Simulation summary

* amorphous InGaZnO_x (In/Ga/Zn molar ratio 1/4/1), O atom (bonded to 2 Ga and 1 Zn; 2.53 Å from the defect) at interstitial H (charge +1; as a hydroxyl; nearest metals Zn at 2.4 Å, Ga at 2.5 Å, Ga at 2.5 Å, In at 2.7 Å and In at 2.8 Å): r2SCAN (remark: such values missed their lab check; a learned potential made the glass) ¹⁷O quadrupole coupling C_Q (eQV_zz/h) 3.33 MHz, quadrupole asymmetry parameter η 0.23
* amorphous InGaZnO_x (In/Ga/Zn molar ratio 3/2/1), O atom (of a hydroxyl; neighbours Zn at 1.97 Å (which has 5 O), Zn at 2.16 Å (4 O), In at 2.22 Å (6 O); H at 0.984 Å; 0.98 Å from the defect) at interstitial H (charge +1; as a hydroxyl; nearest metals Zn at 2.4 Å, In at 2.5 Å, Zn at 2.5 Å, Ga at 2.6 Å and Zn at 2.7 Å): HSE06 on r2SCAN geometries (remark: such values missed their lab check; a learned potential made the glass) ¹⁷O quadrupole coupling C_Q (eQV_zz/h) -4.92 MHz, quadrupole asymmetry parameter η 0.79
* amorphous In-Ga mixed oxide with a molar In-to-Ga ratio of 2:1, O atom (bonded to 1 In and 2 Ga at 1.83 to 2.25 Å), melt-quench model no. 8, without defects: r2SCAN (remark: such values missed their lab check; a learned potential made the glass) ¹⁷O quadrupole coupling C_Q (eQV_zz/h) 5.48 MHz, quadrupole asymmetry parameter η 0.31
* amorphous In-Ga oxide (In:Ga = 1:5), O atom (neighbours Ga at 1.78 Å (which has 4 O), Ga at 1.79 Å (4 O); 3.26 Å from the defect) at an O vacancy (charge 0; the missing O was bonded to 1 In and 2 Ga; nearest metals Ga at 1.4 Å, In at 2.0 Å, Ga at 2.7 Å, Ga at 2.9 Å and Ga at 3.3 Å): LAK on r2SCAN geometries (remark: such values missed their lab check; a learned potential made the glass) ¹⁷O quadrupole coupling C_Q (eQV_zz/h) 4.92 MHz, quadrupole asymmetry parameter η 0.69